Simulation summary

- NaRhS₂ (P3̄m1): LC-ωPBE calculated energy band gap 7.10 eV